triclinic copper tungstate; Boltzmann equation in r²SCAN+U; relative contribution of phonon coherences to the lattice thermal conductivity at 300 K (BTE, r2SCAN+U) 5.00 %; mean fractional linewidth ⟨Γ/ω⟩ at T = 300 K from the r2SCAN+U phonon Boltzmann equation 1.70 %
spinel cadmium thioaluminate (space group Fd-3m); AMSET without the carriers' screening of phonons (r²SCAN's bands fitted to HSE06's, with spin-orbit coupling); relative contribution of polar optical phonons to hole scattering in the pure crystal at 600 K 87 %; ratio of the maximum p-type power factor along the best axis to the worst-axis power factor at the same carrier concentration (AMSET, 600 K) 1.0; maximum p-type power factor along the best axis at 600 K from AMSET 17.9 μW/(cm K²); AMSET electrical conductivity at 600 K for a hole concentration of 10¹⁹ cm⁻³ 9 S/cm; μ_p from AMSET at 600 K and 10¹⁹ holes/cm³ 5 cm²/Vs
Mn3Ni2O8 (space group C2/m); r²SCAN+DMFT at 600 K with no U on the anions; photon energy at α = 5 × 10⁴ cm⁻¹ for an insulator in DMFT 2.0 eV; DMFT solar absorptance of an insulating film 200 nm thick 40 %; α(633 nm) from DMFT 5.0 per μm; reflectance at a wavelength of 633 nm from dynamical mean-field theory 23 %; paramagnetic band gap in the DMFT optical calculation 1.6 eV
RbNa2CrO4 (space group I-42m); r²SCAN+U; bulk modulus B 48 GPa